NiSi₂Zr (space group Cmcm, orthorhombic) was studied in DFT (r2SCAN), where its Debye characteristic temperature from elastic data equals 497.9 K.
Bi₂CaMgRb₂ (space group P4̄m2, tetragonal) was studied in DFT-PBEsol, where its Debye characteristic temperature from elastic data equals 146.3 K.
Co5Al6 (space group Immm) was studied in DFT-PBEsol, where its Debye characteristic temperature from elastic data equals 624.7 K.
Within BLYP+D3(BJ), Mg₂Se₄Sn (space group I4̄2m, tetragonal) is found to have a Debye characteristic temperature from elastic data of 215.0 K.